DFT results

| Formula | System | Functional | Remark | Thermochemical reaction threshold ΔE(0 K) [eV] |
|---|---|---|---|---|
| dipolar dissociation (DD) channel e⁻ + BFCl → Cl⁻ + [BF]⁺ + e⁻ (gas phase) | - | CCSD(T)//ωB97X-D3(BJ) | not checked against measurements | 10.29 |
| gas-phase ion-pair formation e⁻ + Ge(OEt)2 → Ge(OEt)⁺ + OEt⁻ + e⁻ | - | PBE0-D3(BJ)//ωB97X-D3(BJ) | not checked against measurements | 8.70 |
| the gas-phase ion-pair formation e⁻ + Hdmpd → (CH3)2CCHCCH2⁺ + CH3⁻ + e⁻ | parent molecule: 2,4-dimethyl-1,3-pentadiene | PBE0-D3(BJ)//ωB97X-D3(BJ) | not checked against measurements | 10.22 |
| gas-phase ion-pair formation e⁻ + Nb(NtBu)F2 → NbF2⁻ + NtBu⁺ (rearranged) + e⁻ | - | ωB97M-V//ωB97X-D3(BJ) | not checked against measurements | 9.98 |
| gas-phase dissociative electron attachment e⁻ + WCp2H → WCp2 + H⁻ | - | r2SCAN-D4//ωB97X-D3(BJ) | not checked against measurements | 2.35 |
| CHClBr + Br⁺ + 2e⁻ channel in the electron ionization of gas-phase CHClBr$_{2}$ | - | ωB97M-V//ωB97X-D3(BJ) | - | 14.17 |
| the gas-phase dissociative ionization e⁻ + NbO(OMe) → Nb(OMe) + O⁺ + 2 e⁻ | - | CCSD(T)//ωB97X-D3(BJ) | not checked against measurements; a large triples correction | 21.16 |
| the gas-phase dissociative electron attachment e⁻ + IrMeF3 → IrF3 + CH3⁻ | - | PBE0-D3(BJ)//ωB97X-D3(BJ) | not checked against measurements; a ground state's spin is unsure | 2.27 |
| polar dissociation of an isolated IrI(CO) molecule to IrI⁻ and CO⁺ by electron impact | - | r2SCAN-D4//ωB97X-D3(BJ) | not checked against measurements; a ground state's spin is unsure | 14.62 |
| gas-phase dissociative ionization e⁻ + TeMe2 → TeMe⁺ + CH3 + 2 e⁻ | - | PBE0-D3(BJ)//ωB97X-D3(BJ) | not checked against measurements | 10.52 |
| electron ionization of gaseous BF$_{2}$(OH$_{2}$) with neutral loss of BF$_{2}$ to leave H$_{2}$O⁺ and 2 free electrons | - | B2GP-PLYP-D3(BJ)//ωB97X-D3(BJ) | not checked against measurements | 12.66 |
| the gas-phase dissociative ionization e⁻ + GeCl2Br → GeCl2 + Br⁺ + 2 e⁻ | - | ωB97M-V//ωB97X-D3(BJ) | not checked against measurements | 12.97 |